## PrAg2Zn3 (space group P6/mmm), (10-10) surface
RPBE results
DFT-RPBE adsorption energy E_ads of C: 2.53 eV

## Nb₄O₅ (space group P4₂/nmc), (201) facet
RPBE results
DFT-RPBE adsorption energy E_ads of C: 0.25 eV

## SeTe₃Zn₄ (space group I4̄2m), (102) facet
RPBE results
remark: relaxed again to a volume 9% larger than its try's
DFT-RPBE adsorption energy E_ads of C: 5.00 eV

## CaIn₄Rh (space group Pmma)
RPBE results
remark: +3.16 eV on another face
DFT-RPBE adsorption energy E_ads of C: 3.50 eV

## Ge₃P₄ (space group P4̄3m), (100) facet
RPBE results
DFT-RPBE adsorption energy E_ads of C: 4.18 eV

## CuGeAsS (space group Pca21), (010) surface
RPBE results
DFT-RPBE adsorption energy E_ads of C: 3.77 eV

## Pd16S7 (space group I-43m), (211) surface, slab: large
RPBE results
DFT-RPBE adsorption energy E_ads of C: 2.34 eV
DFT-RPBE adsorption energy E_ads of O: 1.31 eV
difference in energy of adsorption (C minus O) at the GGA-RPBE level: 1.023 eV

## HfN₅Zr₄ (space group I4/m)
RPBE results
DFT-RPBE adsorption energy E_ads of C: 2.62 eV